With GGA-PBEsol, we obtain for the (10-10) face of CoAl (R-3m) (slab thickness = 6.2 Å) a ⟨dNN⟩ of 2.405 Å, a film thickness (nucleus to nucleus) of 5.085 Å and a minimum interatomic distance of 2.392 Å.
With r²SCAN, we obtain for KScNb2O6 (P4/mmm) an electronic DOS in a window of about ±0.4 eV centered on the Fermi energy of 0.473 states/eV per atom.
With PET-OMat-S (machine-learned potential), we obtain for the (11-20) face of Li2CdSiGe2 (R3m) (slab thickness = 6.5 Å) a surface energy σ of 0.4 J m-2.
Calculations on NaIn2 (P6/mmm) with GGA-PBE yield a calculated bandgap energy of 0.0 eV.
With PET-OMat-S (machine-learned potential), we obtain for TaNbMo3 (R3m) a wavenumber of the lowest-lying optical phonon at the Brillouin zone centre (negative if imaginary) of 163.7 cm⁻¹.
With SevenNet-l3i5 (machine-learned potential), we obtain for Ir2RuFe6Ni3 (Cmmm) (remark: doubtful: the cell and its end members may not have kept one structure) a formation energy referenced to the P4/mmm phases of RuFe2Ni and IrFe2Ni of -15.98 meV/atom.
With LDA, we obtain for neutral interstitial indium (In_i) in InAlSb2 (P3m1) (36 atoms per supercell) (remark: doubtful) a total spin moment per cell of 0.002 Bohr magnetons and a largest local magnetic moment (spin contribution) of 0.000 Bohr magnetons.
With WC, we obtain for a neutral Zn vacancy in spinel ZnGa2O4 (Fd-3m) (28-atom cell, from the pure elements) (remark: doubtful: it includes the strain energy of another functional's geometry) an E_form of 6.8 eV.
Calculations on Mo substituting for Fe in FeB4 (Pnnm) (1 in 8) with GGA-PBE yield a unit-cell edge length a of 4.613 Å, a b lattice parameter of 5.350 Å, a cell length c of 2.981 Å, an average distance from the dopant site to its 12 nearest neighbors of 2.226 Å and a volumetric strain based on volume per atom of 2.508 %.
With revTPSS, we obtain for Cd3AlGaSnO8 (Cm) a calculated bandgap energy of 0.6 eV.
With LAK, we obtain for a (110)-oriented film of NaCl (≈8-Å-thick layer) an ionisation energy of 6.8 eV.
With GGA-PBE, we obtain for a neutral aluminum-on-indium antisite (Al_In) (site 2 of 2) in In2Ga2AlAs5 (Cm) (30 atoms per supercell) an average outward movement of the atoms coordinating the defect site of -0.143 Å and a maximum host-atom displacement of 0.153 Å.
With GGA-PBEsol, we obtain for MgCdZn2S4 (R3m) a mean atomic volume of 21 Å³/atom.
Calculations on the (010) surface of Ni2Ge (Pnma) (5.7 Å film) with LDA yield a calculated bandgap energy of 0.0 eV.
Calculations on the (0001) face of hexagonal La2O3 (slab thickness = 12.1 Å) with HSE06@PBE yield an EA of 1.0 eV. As measured, La2O3 (P-3m1) has an electron affinity of 1.9 eV.
Calculations on HfZrGe2O8 (P2) with GGA-PBEsol yield a direction-averaged optical dielectric constant of 4.298 and an orientationally averaged refractive index in the long-wavelength limit of 2.073.
With r2SCAN+D3(BJ)-ATM, we obtain for a sheet of Mo3S4Se2 (Cm) (1 layer) (remark: doubtful) an ionisation energy of 6.2 eV.
Calculations on MnVCS (P3m1) with PET-OMat-S (machine-learned potential) yield an elastic stiffness coefficient c44 of 55.66 GPa and a Poisson's ratio νH in the Hill approximation of 0.292.
With GGA-PBE, we obtain for the (11-20) face of AgCrS2 (R3m) (slab thickness = 5.3 Å) a ⟨dNN⟩ of 2.344 Å, a film thickness (nucleus to nucleus) of 3.796 Å and a minimum interatomic distance of 2.295 Å.
Calculations on RhCoAl2 (P4/mmm) with GGA-PBE yield a unit-cell edge length a of 2.940 Å, a cell length c of 5.829 Å, a density of 7.113 g/cc, a ⟨dNN⟩ of 2.517 Å and a minimum interatomic distance of 2.495 Å.
Calculations on the (110) face of Cr (Im-3m) (slab thickness = 22.1 Å) with ADP (force field) yield a surface energy σ of 2.2 J m-2. In the lab, Cr (Im-3m) shows a mean surface energy of 2.3 J/m² (solid-vapor, at the melting point).
With RPBE, we obtain for mercury on the gallium site (Hg_Ga) in ScCu2GaO4 (P-3m1) (1 in every 4 substituted) (remark: doubtful: it includes the strain energy of another functional's geometry) a substitution energy of 3.4 eV.
With GGA-PBE, we obtain for Bi substituting for Si in PtPdGeSi (Pmn21) (25% Bi) an electronic DOS in a window of about ±0.4 eV centered on the Fermi energy of 0.332 states/eV per atom.
With r2SCAN+D3(BJ), we obtain for the (11-20) face of In2GaAs3 (P3m1) (slab thickness = 6.4 Å) (remark: doubtful: it includes the strain energy of another functional's geometry) a surface energy σ of 0.7 J m-2.
Calculations on AlIn3P4 (P-43m) with GGA-PBE yield a compression modulus of 66 GPa.
Calculations on the (100) surface of BiCuSeO (P4/nmm) (4.0 Å film) with PBE+D3 yield an EA of 3.6 eV.
With GGA-PBE, we obtain for a neutral zirconium-on-titanium antisite (Zr_Ti) (site 2 of 3) in ZrTi3Si4 (Pm) (32 atoms per supercell) an electronic DOS in a window of about ±0.4 eV centered on the Fermi energy of 0.398 states/eV per atom.
Calculations on ScHf3N (Cmcm) with GGA-PBE yield a ΔEf of -0.8 eV atom⁻¹.
With GGA-PBEsol, we obtain for the (110) face of AuIn2 (Fm-3m) (slab thickness = 9.2 Å) a work function of 4.3 eV.
With GGA-PBEsol, we obtain for In2Ga2SbP3 (Fmm2) an electron effective mass m* of 0.05 m₀.
Calculations on a neutral manganese-on-mercury antisite (Mn_Hg) in B2 MnHg (32 atoms per supercell) with GGA-PBE yield an electronic DOS in a window of about ±0.4 eV centered on the Fermi energy of 0.685 states/eV per atom, a spin polarisation in the vicinity of the Fermi level of -8.16 %, a total spin moment per cell of 3.646 Bohr magnetons and a largest local magnetic moment (spin contribution) of 3.837 Bohr magnetons.
Calculations on GdInN2 (R-3m) with PET-OMat-S (machine-learned potential) yield a wavenumber of the lowest-lying optical phonon at the Brillouin zone centre (negative if imaginary) of 88.19 cm⁻¹.